Simulation summary

## beta-Si3N4 (P63/m), P on Si's site next to interstitial H, net spin 1 μB at charge -1 and 0 μB at charge -2
r2SCAN + one-dimensional multiphonon theory with HSE06 coupling results
remark: it has rearranged away from the named sites; one charge is never the lowest (negative U); from an extrapolated curve; other routes probably dominate; such values missed their lab check badly, and real capture can be far faster
direct MPE hole capture cross section at 300 K (initial charge -2): 3.3e-21 cm²

## monoclinic HfO2 (P21/c), C on O's site next to interstitial H, on the O site with 3 Hf neighbours at a mean 2.08 Å, net spin 0 μB at charge +3 and 1 μB at charge +2, in a metastable form at charge +3
HSE06 + one-dimensional multiphonon theory results
remark: it has rearranged away from the named sites; one charge is never the lowest (negative U); the carrier changes its orbital on the way; one vibration describes it poorly; from an extrapolated curve; near or past the s-wave limit, so it only shows fast capture; such values missed their lab check badly, and real capture can be far faster
electron capture cross section by direct multiphonon emission at 300 K for the defect in charge state +3: 4.9e-14 cm²
electron capture cross section by direct multiphonon emission at 150 K for the defect in charge state +3: 7.3e-14 cm²
electron capture cross section by direct multiphonon emission at 450 K for the defect in charge state +3: 4.2e-14 cm²
electron trapping coefficient at 300 K via direct multiphonon emission, trap charge state +3 prior to capture: 4.6e-07 cm³/s
Ea of the electron capture cross section around 300 K, defect initially in charge state +3: -0.01 eV

## monoclinic ZrO2 (P21/c), Te on O's site, on the O site with 4 Zr neighbours at a mean 2.21 Å, net spin 0 μB at charge +4 and 1 μB at charge +3
DD-r2SCAN + one-dimensional multiphonon theory with HSE06 coupling results
remark: it has rearranged away from the named sites; one charge is never the lowest (negative U); an unsure charge correction; from an extrapolated curve; other routes probably dominate; such values missed their lab check badly, and real capture can be far faster
electron capture cross section by direct multiphonon emission at 300 K for the defect in charge state +4: 6.4e-18 cm²

## GaN, N_i center, overall spin moment 1 μB when the defect charge is 0, 0 μB when it is -1
r2SCAN + one-dimensional multiphonon theory with HSE06 coupling results
remark: other routes probably dominate; such values missed their lab check badly, and real capture can be far faster
electron capture cross section by direct multiphonon emission at 300 K for the defect in charge state 0: 2.7e-20 cm²
direct MPE hole capture cross section at 300 K (initial charge -1): 7.5e-21 cm²

## beta-Ga2O3 (C2/m), vacancy of O next to interstitial H, on the O site with 3 Ga neighbours at a mean 1.91 Å, net spin 1 μB at charge +2 and 0 μB at charge +1, in a metastable form at charge +1
HSE06 + one-dimensional multiphonon theory results
remark: one charge is never the lowest (negative U); the pair isn't bound at some charges; near or past the s-wave limit, so it only shows fast capture; such values missed their lab check badly, and real capture can be far faster
electron capture cross section by direct multiphonon emission at 300 K for the defect in charge state +2: 4.5e-14 cm²
electron capture cross section by direct multiphonon emission at 150 K for the defect in charge state +2: 3.1e-14 cm²
electron capture cross section by direct multiphonon emission at 450 K for the defect in charge state +2: 7.3e-14 cm²
electron trapping coefficient at 300 K via direct multiphonon emission, trap charge state +2 prior to capture: 1e-06 cm³/s
Ea of the electron capture cross section around 300 K, defect initially in charge state +2: 0.03 eV

## diamond cubic Si (Fd-3m), S on Si's site next to interstitial Ni, net spin 0 μB at charge +2 and 1 μB at charge +1
HISS + one-dimensional multiphonon theory with HSE06 coupling results
remark: other routes probably dominate; such values missed their lab check badly, and real capture can be far faster
direct MPE hole capture cross section at 300 K (initial charge +1): 2.6e-17 cm²

## Ge, N_Ge–V_Ge, overall spin moment 1 μB when the defect charge is -2, 0 μB when it is -3
HISS + one-dimensional multiphonon theory with HSE06 coupling results
remark: the carrier changes its orbital on the way; such values missed their lab check badly, and real capture can be far faster
electron capture cross section by direct multiphonon emission at 300 K for the defect in charge state -2: 1.2e-16 cm²

## 4H-SiC (P6_3mc), V_C center, C(k) site, total magnetization 0 μ_B (q = 0) and 1 μ_B (q = -1)
HISS + one-dimensional multiphonon theory with HSE06 coupling results
remark: one charge is never the lowest (negative U); the carrier changes its orbital on the way; from an extrapolated curve; such values missed their lab check badly, and real capture can be far faster
electron capture cross section by direct multiphonon emission at 300 K for the defect in charge state 0: 1.3e-16 cm²

## monoclinic InGaZnO4 (P2/m), Hg_Ga center, ordered cations, spin moment of 0 μB in the +1 charge state and 1 μB in the 0 charge state
DD-r2SCAN + one-dimensional multiphonon theory with HSE06 coupling results
remark: a lower electronic state was found; such values missed their lab check badly, and real capture can be far faster
direct MPE hole capture cross section at 300 K (initial charge 0): 1.2e-16 cm²

## hexagonal La2O3 (P-3m1), vacancy of La, net spin 1 μB at charge 0 and 0 μB at charge -1, in a metastable form at charge 0
r2SCAN + one-dimensional multiphonon theory with HSE06 coupling results
remark: the same atoms are lower as another defect; the host also self-traps holes; from an extrapolated curve; other routes probably dominate; near or past the s-wave limit, so it only shows fast capture; such values missed their lab check badly, and real capture can be far faster
direct MPE hole capture cross section at 300 K (initial charge -1): 7.8e-16 cm²

## alpha-Al2O3, Ru_i center, overall spin moment 0 μB when the defect charge is +2, 1 μB when it is +1
HISS + one-dimensional multiphonon theory with HSE06 coupling results
remark: from an extrapolated curve; depends on where the coupling is taken; such values missed their lab check badly, and real capture can be far faster
electron capture cross section by direct multiphonon emission at 300 K for the defect in charge state +2: 4.4e-16 cm²